Compound & Symmetry & Case & Theory & Result \\
\hline
Bi2GeS4 & R-3m & Bi 4f core level, reference: bismuth, in space group 166 & r²SCAN & binding energy E$_B$ (E$_{VBM}$ = 0) 157.66 eV; core-level shift 0.66 eV; initial-state contribution to the core-level shift 0.26 eV; final-state contribution to the core-level shift 0.40 eV \\
Bi$_2$O$_2$Te & I4/mmm & - & HSE06+SOC & intrinsic a-axis conductivity normalised by the relaxation time τ at 300 K 2.0 ×10¹⁸ per Ω m s; intrinsic a-axis conductivity normalised by the relaxation time τ at 600 K 7.9 ×10¹⁸ per Ω m s; intrinsic a-axis conductivity normalised by the relaxation time τ at 900 K 16 ×10¹⁸ per Ω m s; intrinsic c-axis conductivity per unit relaxation time (σ$_c$/τ) at T = 300 K 0.78 ×10¹⁸ per Ω m s; intrinsic c-axis conductivity per unit relaxation time (σ$_c$/τ) at T = 600 K 2.8 ×10¹⁸ per Ω m s; intrinsic c-axis conductivity per unit relaxation time (σ$_c$/τ) at T = 900 K 5.0 ×10¹⁸ per Ω m s \\
Al2Mo3O12 & Pbcn & - & r²SCAN & pressure dependence ∂ν$_i$/∂P of the highest-frequency vibration 6.4 cm-1/GPa; mode Grüneisen parameter of the highest-frequency phonon 0.30; incompressibility 50 GPa \\
LiCoF$_4$ & P2$_1$/c & - & r²SCAN+U & rms displacement of Li along the a axis at 298 K 0.128 Å; Li rms displacement from equilibrium along b, ⟨u_b²⟩^(1/2), at 298 K 0.141 Å; root-mean-square displacement of lithium along the c axis at 298 K 0.139 Å; rms displacement of Co along the a axis at 298 K 0.082 Å; Co rms displacement from equilibrium along b, ⟨u_b²⟩^(1/2), at 298 K 0.078 Å; root-mean-square displacement of cobalt along the c axis at 298 K 0.073 Å \\